SnGeSe2S2 (space group P2/m); r2SCAN+D3(BJ) (remark: doubtful: it includes the strain energy of another functional's geometry); mixing enthalpy with respect to P2/m SnGeSe4 and P2/m SnGeS4: -2.192 meV atom⁻¹